| crystal | case | theory | remark | result |
|---|---|---|---|---|
| reaction Ru(C6H6)(chd)* + O* → Ru(chd)* + cyclo[CH(O)CHCHCHCHCH]* on Ru(10-15) | chd: 1,3-cyclohexadiene | harmonic transition-state theory on rev-vdW-DF2 | this method missed its lab check on barriers; an earlier saddle may be higher | log10 k_fwd (s⁻¹ per site, unit coverages) at 200 °C -11.4; log10 k_fwd (s⁻¹ per site, unit coverages) at 300 °C -7.1; log10 k_fwd (s⁻¹ per site, unit coverages) at 400 °C -4.1; lg(k_rev/s⁻¹) at 300 °C, site-normalised, unit coverages -11.2 |
| the reaction CH3C(C)CH3* → CH3C(C)CH2* + H* on Al-terminated γ-TiAl(110) | - | harmonic transition-state theory on optB88-vdW//rev-vdW-DF2 | the same calculation in rev-vdW-DF2 missed its lab check on barriers | 200 °C forward rate constant, log10(k/s⁻¹) 2.4; 300 °C forward rate constant, log10(k/s⁻¹) 4.2; 400 °C forward rate constant, log10(k/s⁻¹) 5.5; lg(k_rev/s⁻¹) at 300 °C, site-normalised, unit coverages 2.4 |